Simulation summary

CsRbLi4BiSb in Pmm2 was studied in LDA, where its bulk modulus equals 19 GPa. triclinic MgGaAlSeSTe2 in P1, no. 1 was studied in PBEsol, where its bulk modulus equals 32 GPa. Within MACE-MPA-0 (machine-learned potential), rhombohedral intermetallic YMn2Cu in R3m, no. 160 is found to have a bulk modulus of 82 GPa. Within PBEsol, rhombohedral Ca3Zn3BiP2H3 in R3, no. 146 is found to have a bulk modulus of 56 GPa. orthorhombic calcium indium chloride (CaInCl3) in Cmcm, no. 63 was studied in PBEsol, where its bulk modulus equals 23 GPa. Within PBEsol, trigonal InSbTeO6 in P312, no. 149 is found to have a bulk modulus of 56 GPa. ZrTa2C in Cmmm was studied in HSE06 (remark: doubtful: the cell is unstable against strain in DFT), where its bulk modulus equals 189 GPa. orthorhombic intermetallic Lu2Ni2Ga in Immm, no. 71 was studied in r2SCAN, where its bulk modulus equals 110 GPa. orthorhombic intermetallic CuPt2NiAl4 in Cmmm, no. 65 was studied in PET-OMat-S (machine-learned potential) (remark: doubtful: it relaxed to a cell whose proportions differ from the given one's by over 8%), where its bulk modulus equals 149 GPa. Within SevenNet-l3i5 (machine-learned potential), Mo3Ge2Si4 in C222 is found to have a bulk modulus of 196 GPa. trigonal intermetallic HfZr3In2 in P-3m1, no. 164 was studied in PET-OMAD-S (machine-learned potential), where its bulk modulus equals 102 GPa. Within PBEsol, orthorhombic intermetallic Ta3Au in Cmmm, no. 65 is found to have a bulk modulus of 211 GPa. Pb4SSe2Te in Cmmm was studied in PET-OMat-S (machine-learned potential), where its bulk modulus equals 45 GPa. tetragonal intermetallic ZrTi2CdIn2 in I4/mmm, no. 139 was studied in PBEsol, where its bulk modulus equals 106 GPa. Within PBEsol, V3Ag in Pm-3n is found to have a bulk modulus of 188 GPa. Within PET-OMAD-S (machine-learned potential), tetragonal lutetium scandium indium nitride (LuSc2InN4) in I4/mmm, no. 139 is found to have a bulk modulus of 188 GPa. trigonal zirconium tin oxide (ZrSn2O6) in P-31m, no. 162 was studied in PET-MAD-S 1.6 (machine-learned potential), where its bulk modulus equals 196 GPa. Within PBEsol, InAl4Sb4As in R3m is found to have a bulk modulus of 53 GPa. monoclinic WPtS3Se in Cm, no. 8 was studied in rVV10, where its bulk modulus equals 44 GPa. Within HISS, Rb5CuO2Te in P4/mmm is found to have a bulk modulus of 23 GPa. Within PET-OMat-S (machine-learned potential), Ti2Ru3Sn in P-3m1 is found to have a bulk modulus of 197 GPa. Fe2RuCo3Ga6 in C2/m was studied in SevenNet-l3i5 (machine-learned potential), where its bulk modulus equals 159 GPa. orthorhombic calcium platinum phosphide (Ca2PtP) in Amm2, no. 38 was studied in PET-OMat-S (machine-learned potential), where its bulk modulus equals 58 GPa. monoclinic platinum telluride (PtTe5) in P2/m, no. 10 was studied in PBEsol, where its bulk modulus equals 45 GPa.